Simulation summary

r²SCAN molecular dynamics gives the recoil ejection of GeH2SiF3 from the surface of H-terminated Si0.5Ge0.5(100)-(2×1) (one H per dimer atom) after addition of 4.9 HF per nm² (kick along the outward normal to the group GeH2SiF3 as a whole, which has 1 Ge-Si bond to the surface and whose Ge lies 1.66 Å below the highest atom, 1.22 nm² cell at 0 K, one trajectory after a recoil of 4.507 eV) (remark: may be off, as the trajectory didn't conserve energy well) a rise of the GeH2SiF3 (at 22.3 fs) of 0.510 Å, a rise of the GeH2SiF3 (at 47.8 fs) of 1.03 Å, a rise of the GeH2SiF3 (at 76.3 fs) of 1.52 Å, a rise of the GeH2SiF3 (at 110.8 fs) of 2.01 Å, a rise of the GeH2SiF3 (at 161.8 fs) of 2.51 Å and a rise of the GeH2SiF3 (at 404.8 fs) of 3 Å.